DFT results

RPBE//r2SCAN+rVV10 run on hydroxylated α-Al2O3(0001), with 15.3 bridging OH per nm², reaction O-Al(iBu)2* + H2O → O-Al(iBu)(OH)* + isobutane (co-reactant's ligand exchange; following O-H* + Al(iBu)3 → O-Al(iBu)2* + isobutane; the grafted Al is bonded to one O and one OH of the surface), 1.37 nm² supercell (remark: not checked against measurements) finished: ΔE_ads of the pre-reaction complex (negative when bound) = -0.24 eV, E(separated products) − E(separated reactants) = -2.13 eV, pre-desorption reaction energy E_rxn (vs. separated reactants) = -1.92 eV, volatile by-product desorption energy = -0.21 eV
r2SCAN+rVV10 run on α-cristobalite SiO2(101) with 4.9 single Si-OH groups per nm², reaction O-Mn(iPr-amd)* + NH3 → O-Mn(NH2)* + HiPr-amd (co-reactant's ligand exchange; following O-H* + Mn(iPr-amd)2 → O-Mn(iPr-amd)* + HiPr-amd; the grafted Mn is bonded to one O and one OH of the surface; iPr-amd = N,N'-diisopropylacetamidinato), 1.63 nm² surface cell (remark: not checked against measurements) finished: adsorption energy of the reactant before it reacts (negative values mean binding) = -0.88 eV, reaction energy at the most stable site found, from separated reactants to separated products = 0.91 eV, pre-desorption reaction energy, from separated reactants to adsorbed products = 0.00 eV